Simulation summary

Pd4Sn (space group I4/m) by r2SCAN -> phonon-limited resistivity at 300 K 5 μΩ cm
Cu1 Hf4 Si3 (space group Pmm2) by r2SCAN -> phonon-limited resistivity at 300 K 30 μΩ cm
Ti₂InN MAX phase by PBEsol -> phonon-limited resistivity at 300 K 32 μΩ cm
Ga3 Sc3 Zn1 (space group Cmcm) by r2SCAN -> phonon-limited resistivity at 300 K 72 μΩ cm
Cu6 Ge1 Zn1 (space group P6̄m2) by PBEsol -> phonon-limited resistivity at 300 K 7 μΩ cm
Ga4 Mg7 Sr3 (space group C2/m) by r2SCAN -> phonon-limited resistivity at 300 K 38 μΩ cm
Zr5Al2C3 (space group R-3m) by PBEsol -> phonon-limited resistivity at 300 K 25 μΩ cm
Ta2NiAs (space group P21/m) by r2SCAN -> phonon-limited resistivity at 300 K 39 μΩ cm
As1 N2 Th2 (space group P3̄m1) by PBEsol -> phonon-limited resistivity at 300 K 154 μΩ cm
Au2 Ca5 (space group C2/c) by r2SCAN -> phonon-limited resistivity at 300 K 38 μΩ cm
Cu1 Ni1 Sc1 (space group Cmcm) by r2SCAN -> phonon-limited resistivity at 300 K 20 μΩ cm
Cu1 Ge1 Li1 (space group P6̄m2) by PBEsol -> phonon-limited resistivity at 300 K 11 μΩ cm
Ge2 In1 Sm2 (space group P4/mbm) by r2SCAN -> phonon-limited resistivity at 300 K 51 μΩ cm
Cu2 Pd5 Pt5 (space group C2/m) by r2SCAN -> phonon-limited resistivity at 300 K 17 μΩ cm
Mo1 Si1 (space group P2₁3) by r2SCAN -> phonon-limited resistivity at 300 K 86 μΩ cm
Cs2Th3Te6 (space group C2/m) by r2SCAN -> phonon-limited resistivity at 300 K 393 μΩ cm
CrB-type VB by PBEsol -> phonon-limited resistivity at 300 K 9 μΩ cm; vs experiment: resistivity 35 μΩ cm (approximate)
Ti4N5 (space group I4/m) by PBEsol -> phonon-limited resistivity at 300 K 43 μΩ cm
Pd1 Rh1 Sn1 (space group Pnma) by r2SCAN -> phonon-limited resistivity at 300 K 28 μΩ cm
C4 In1 Nb8 (space group C2/m) by r2SCAN -> phonon-limited resistivity at 300 K 68 μΩ cm
MgHf4N5 (space group C2/m) by r2SCAN -> phonon-limited resistivity at 300 K 25 μΩ cm
Cu5 Ni5 Y2 (space group Pmmm) by r2SCAN -> phonon-limited resistivity at 300 K 16 μΩ cm
Sr2CaSn2N2 (space group P21/m) by r2SCAN -> phonon-limited resistivity at 300 K 37 μΩ cm
Er4 Ga1 S2 (space group Cmcm) by r2SCAN -> phonon-limited resistivity at 300 K 93 μΩ cm
Al9 Ir3 Pr2 (space group Cmcm) by r2SCAN -> phonon-limited resistivity at 300 K 37 μΩ cm
In1 Sn1 Te2 (space group R3̄m) by r2SCAN -> phonon-limited resistivity at 300 K 60 μΩ cm
Bi1 Pd5 Se2 (space group I4/mmm) by PBEsol -> phonon-limited resistivity at 300 K 49 μΩ cm
Ag1 Ga1 Pd2 (space group P4/mmm) by r2SCAN -> phonon-limited resistivity at 300 K 5 μΩ cm
Al2 Fe3 Si4 (space group Cmcm) by r2SCAN -> phonon-limited resistivity at 300 K 18 μΩ cm
N3 Sc1 Ti2 (space group C2/m) by PBEsol -> phonon-limited resistivity at 300 K 19 μΩ cm
Cu4 Ga2 Zn3 (space group R3̄m) by r2SCAN -> phonon-limited resistivity at 300 K 7 μΩ cm
Ge1 N3 Ti4 (space group P6₃/mmc) by r2SCAN -> phonon-limited resistivity at 300 K 32 μΩ cm